Relaxed structures from a DFT study of the gas-phase oxidative addition RhCl3 + H2O → RhH(OH)Cl3

They can include metastable forms and fragments. Learned potentials proposed many of the starting structures.

A free molecule (3 Cl, 2 H, 1 O and 1 Rh atoms, triplet), relaxed in ωB97X-D3(BJ):
7
pbc="F F F"
Rh 0.143 0.346 -0.152
Cl 0.815 -1.63 -1.084
Cl 2.067 1.275 -0.609
Cl -0.811 2.122 0.794
H 0.661 -0.099 1.181
O -1.491 -0.55 0.1
H -1.385 -1.464 -0.229

A free molecule (3 Cl, 2 H, 1 O and 1 Rh atoms, singlet), relaxed in ωB97X-D3(BJ):
7
pbc="F F F"
Rh 0.289 0.236 -0.044
Cl 0.606 1.155 1.906
Cl -0.826 -1.498 1.037
Cl 1.847 1.481 -1.012
H 1.064 -1.061 -0.003
O -1.192 0.209 -1.076
H -1.787 -0.522 -0.808

The reactants' complex (3 Cl, 2 H, 1 O and 1 Rh atoms, singlet), relaxed in ωB97X-D3(BJ):
7
pbc="F F F"
Rh 0.797 0.213 -0.321
Cl 2.187 0.561 -1.982
Cl 0.068 -1.773 -0.896
Cl -0.842 1.515 -0.972
O -0.363 -0.067 1.466
H -1.129 0.521 1.336
H -0.718 -0.969 1.37
